First-principles data

formula & case & functional & remark & log10 of the site-normalized forward rate constant in s⁻¹ at unit coverages, 200 °C & log10 of the site-normalized forward rate constant in s⁻¹ at unit coverages, 300 °C & log10 of the site-normalized forward rate constant in s⁻¹ at unit coverages, 400 °C & 300 °C reverse rate constant per site at unit coverages, log10(k/s⁻¹) \\
\hline
reaction Ru(acac)3* + H* → Ru(acac)2* + Hacac* on Ru(10-11) & Hacac: acetylacetone (enol), acac: acetylacetonate & harmonic transition-state theory on rev-vdW-DF2 & this method missed its lab check on barriers; close to its periodic image, so may depend on the cell's size; the saddle is only one stage's, and another may be higher; the barrier may be far too high, as the path may not begin at the reactant's lowest pose; DFT didn't follow the whole path & -6.2 & -2.7 & -0.3 & -1.8 \\